{"formula": "Nd(CN2)F", "sg": "P-6m2", "xc": "r²SCANh", "remark": "4f levels left out", "theoretical band gap [eV]": 3.6}
{"formula": "Mn2MoSi", "sg": "Fm-3m", "case": "double counting: fixed, bands: r2scan, kelvin: 600", "xc": "r²SCAN+DMFT at 600 K with a fixed double counting", "proportion of states on the magnetic ions at the poorer edge of the DMFT band gap, defined as 0 if the gap is absent or set by a broad band [%]": 0.00}
{"formula": "InTi2RuO5", "sg": "Pmma", "xc": "r²SCAN+U", "enthalpy of formation [eV/atom]": -2.5}
{"formula": "Si3As2S3", "sg": "C2", "xc": "r²SCAN+rVV10", "density [g/cc]": 3.16, "formation energy with respect to competing phases [meV/atom]": 47, "cohesive energy of the solid [eV/atom]": 4.15}